r2SCAN on HSE06 geometries run on monoclinic HfO2, Sn_{Hf}-Li_{i} pair, charge 0, spin 1/2, about C1 symmetry, nucleus: Hf with 7 O at 2.03 to 2.27 Å, 3.94 Å from the atom with the most spin (remark: this charge is never the stable one) finished: local spin population from Voronoi analysis = 0.013 electrons
DD-PBE0 on HSE06 geometries run on 3C-SiC (space group F-43m), B_{C}-B_{C} pair, 3C polytype, charge -1, spin 1/2, about C2v symmetry, nucleus: Si with 2 C at 1.88 Å and 2 B at 1.96 to 1.97 Å, 1.96 Å from the atom with the most spin finished: local spin population from Voronoi analysis = 0.107 electrons
DFT-HSE06 run on m-ZrO2, Nb_{Zr}-v_{O} pair, charge 0, spin 1/2, on the O site with 4 Zr at a mean 2.21 Å, about C1 symmetry, nucleus: Nb with 6 O at 2.04 to 2.26 Å, part of the defect and with the most spin finished: local spin population from Voronoi analysis = 0.795 electrons, s-projected spin magnetization within the atom's PAW sphere = 0.007 electrons, Np↑ − Np↓ in the atom's PAW sphere = 0.008 electrons, atomic d spin population ρd (PAW sphere) = 0.727 electrons
DFT-HSE06 run on HfZrO4 (space group Pc), Y on Hf's site next to Y on Zr's site, polar orthorhombic phase, Hf and Zr in alternate (001) planes, charge -1, spin 1/2, about C1 symmetry, nucleus: Y with 7 O at 2.20 to 2.34 Å, part of the defect, 3.9 Å from the atom with the most spin (remark: this charge is never the stable one) finished: local spin population from Voronoi analysis = -0.001 electrons